Calculated properties

| Crystal | Space group | System | Functional | Remark | Surface energy [J/m^2] |
|---|---|---|---|---|---|
| rhombohedral Zr₂AlN(11-20) slab | R-3m, #166 | 9.6 Å thick film | DFT (r2SCAN) | - | 1.89 |
| Ti6CSb2 | Fm-3m | (111) surface, 4.8 Å film | PET-MAD-S 1.6 (machine-learned potential) | - | 1.41 |
| PtAg2 | P-3m1 | (10-11) surface, 6.9 Å film | DFT (PBEsol) | - | 1.65 |
| tetragonal ZrV₂B₂(100) slab | I4/mmm, #139 | 10.2 Å thick film | DFT (PBEsol) | - | 3.33 |
| trigonal MgPb₂Se₃(10-10) slab | P-3m1, #164 | 10.8 Å thick film | WC | doubtful: it includes the strain energy of another functional's geometry | 0.65 |
| cubic CdHfF₆(001) slab | Fm-3m, #225 | 12.6 Å thick film | optPBE-vdW | doubtful: it includes the strain energy of another functional's geometry | 0.37 |
| tetragonal Ag₂InGaTe₄(100) slab | I-42m, #121 | 9.4 Å thick film | DFT (PBEsol) | - | 0.49 |
| monoclinic Pd₂Ag₅(001) slab | C2/c, #15 | 3.7 Å thick film | EAM (force field) | - | 1.39 |
| SrRh2Ga2 | I4/mmm | (100) surface, 4.3 Å film | DFT (r2SCAN) | - | 1.39 |
| Ti3MoCo2 | P4/mmm | (101) surface, 5.7 Å film | MACE-MPA-0 (machine-learned potential) | - | 2.45 |
| hexagonal Mg₃Ir₂CuIn₃(10-10) slab | P-62m, #189 | 13.2 Å thick film | vdW-DF-cx | doubtful: it includes the strain energy of another functional's geometry | 1.58 |
| Mg2Zn3S5 | I-4m2 | (100) surface, 7.7 Å film | HISS | doubtful: it includes the strain energy of another functional's geometry | 0.56 |
| cubic MnFeNiGa(110) slab | F-43m, #216 | 6.0 Å thick film | HISS | doubtful: it includes the strain energy of another functional's geometry | 0.72 |
| orthorhombic BaZnO₂(010) slab | Pna2₁, #33 | 3.7 Å thick film | PBEsol+D3(BJ) | doubtful: it includes the strain energy of another functional's geometry | 0.91 |
| monoclinic CrRu₂(100) slab | C2/m, #12 | 9.3 Å thick film | r²SCAN+rVV10 | - | 3.26 |
| monoclinic K₂CdSbH(100) slab | P2₁/m, #11 | 7.1 Å thick film | DFT (PBEsol) | - | 0.15 |
| monoclinic Ca₄IrCu(001) slab | C2/c, #15 | 10.6 Å thick film | r²SCAN+D3(BJ)-ATM+SOC | doubtful: it includes the strain energy of another functional's geometry | 0.87 |
| tetragonal NaBGeO₄(100) slab | I-4, #82 | 12.1 Å thick film | SevenNet-0 (machine-learned potential) | - | 1.27 |
| monoclinic ZrTaC₂(010) slab | C2/m, #12 | 8.0 Å thick film | BLYP | doubtful: it includes the strain energy of another functional's geometry | 2.78 |
| orthorhombic Ti₂IrRh(001) slab | Cmcm, #63 | 8.5 Å thick film | PET-MAD-S 1.6 (machine-learned potential) | - | 2.36 |
| ScMoO2 | R-3m | (11-20) surface, 4.5 Å film | r²SCAN+rVV10 | doubtful: a missing or small moment may come from starting with too little spin, or none | 1.11 |
| tetragonal ScNbGe(001) slab | I4/mmm, #139 | 7.4 Å thick film | HSE12 | doubtful: it includes the strain energy of another functional's geometry | 1.00 |
| tetragonal PdAg₈(110) slab | I4/mmm, #139 | 12.1 Å thick film | EAM (force field) | - | 0.94 |
| cubic TiRu₂Si(110) slab | Fm-3m, #225 | 10.5 Å thick film | hybrid DFT (HSE06) | doubtful: it includes the strain energy of another functional's geometry | 2.98 |
| AuZn2Ga | P4/mmm | (110) surface, 12.3 Å film | DFT (LDA) | doubtful: it includes the strain energy of another functional's geometry | 0.72 |
| hexagonal TaCu₂(11-20) slab | P6/mmm, #191 | 4.2 Å thick film | DFT (PBEsol) | - | 2.29 |
| HfNb2MoC4 | C2/m | (010) surface, 4.7 Å film | HSE12s | doubtful: it includes the strain energy of another functional's geometry | 3.41 |
| ZrCoSi | P4/nmm | (100) surface, 16.7 Å film | hybrid DFT (HSE06) | doubtful: it includes the strain energy of another functional's geometry | 2.55 |
| trigonal K₂NbCl₆(10-10) slab | P-3m1, #164 | 11.9 Å thick film | DFT (PBEsol) | - | 0.11 |
| tetragonal TaPd₂(001) slab | I4/mmm, #139 | 16.7 Å thick film | optPBE-vdW | - | 2.03 |
| tetragonal Ti₃Ta₂Ru₄Co(110) slab | P4mm, #99 | 6.4 Å thick film | HISS | doubtful: it includes the strain energy of another functional's geometry | 2.65 |
| Hf2ZrN2 | R3m | (11-20) surface, 11.2 Å film | DFT (r2SCAN) | - | 2.38 |